Computed values

[r2SCAN+U] FeAl2O4 (space group I41/amd): elastic shear modulus = 85.9 GPa, Young's modulus (Y) = 226 GPa; vs expt.: FeAl2O4 (hercynite spinel, Fd-3m): shear modulus = 84 GPa
[r2SCAN] tetragonal LaIrSnGe2 (space group I4mm, no. 107): volume per atom = 21.7 A^3/atom
[PBE] tetragonal BaPdF4 (space group I4/mcm, no. 140): calculated density = 4.93 g/cc, ΔE vs. competing phases = -14 meV per atom, cohesive energy (E_coh) = 4.28 eV per atom; vs expt.: density = 5.16 g/cm³ (KBrF4 type, X-ray)
[r2SCAN, on the structure from HSE06, of the electrons alone] orthorhombic cesium fluorosulfonate (space group Ima2, no. 46): n_r2SCAN = 1.450, birefringence Δn (r2SCAN) = 0.032; vs expt.: CsSO3F (phase not stated): refractive index = 1.4755 (at 589 nm, in the basal plane)
[DD-r2SCANH with spin-orbit coupling] LiScSe2 (space group R-3m): DD-r²SCANH E_g(min. direct) − E_g(fundamental) = 0.90 eV
[r2SCAN] hexagonal NbW2B6 (space group P6/mmm, no. 191): elastic shear modulus = 138.7 GPa, Young's modulus (Y) = 363 GPa
[r2SCAN+rVV10] Cs2LiRhCl6 (space group Fm-3m): calculated density = 3.91 g/cc, cohesive energy (E_coh) = 3.46 eV per atom
[HSEsol] orthorhombic NaLiTe (space group Pnma, no. 62): formation energy per atom = -1.13 eV per atom
[r2SCAN] rhombohedral LuCuMgTe3 (space group R3m, no. 160): total magnetic moment per atom = 0.00 μB/atom
[r2SCAN0] monoclinic GeSi2O6 (space group C2, no. 5): calculated smallest direct band-gap energy E_g,dir = 8.35 eV, calculated density = 3.23 g/cc, ΔE vs. competing phases = 26 meV per atom
[r2SCANh] monoclinic KLaAlF7 (space group C2/m, no. 12): calculated smallest direct band-gap energy E_g,dir = 8.84 eV, calculated density = 4.06 g/cc, ΔE vs. competing phases = 23 meV per atom
[r2SCAN] orthorhombic ordered ScMg0.5Zn0.5Si (space group Immm, no. 71): bulk elastic modulus = 87 GPa
[r2SCAN] rhombohedral Li4Ir3SnC (space group R3, no. 146): formation energy per atom = -0.20 eV per atom
[G0W0 from HSE06] orthorhombic KGaH2 (space group Cmcm, no. 63): minimum direct energy gap E_g from HSE06-based G₀W₀ = 2.48 eV, minimum direct gap minus fundamental gap (G0W0 on HSE06) = 0.00 eV
[r2SCAN] orthorhombic SrPd5Sb3 (space group Cmcm, no. 63), spin-unpolarized: formation energy per atom = -0.65 eV per atom
[r2SCAN+rVV10] monoclinic RbAuAs2 (space group C2/m, no. 12): calculated density = 6.47 g/cc, ΔE vs. competing phases = 49 meV per atom, cohesive energy (E_coh) = 3.02 eV per atom